DFT results

trigonal Ca2Au2AsSb (space group P3m1, No. 156), +3% isotropic strain within the (0001) plane / SCAN / calculated bandgap energy 0.0 eV